When Ni$_{2}$O$_{3}$ [R$\bar{3}$] is calculated with r2SCAN+U with the gap of HSE06, with independent particles, the film extinction coefficient at 365 nm is 1.67 and the 365 nm refractive index (RI) of the film is 2.77.

We ran r2SCAN+U with the gap of HSE06, with independent particles on CuPdO$_{2}$ [Pmna] and found that its film extinction coefficient at 365 nm is 0.80 and its 365 nm refractive index (RI) of the film is 3.46.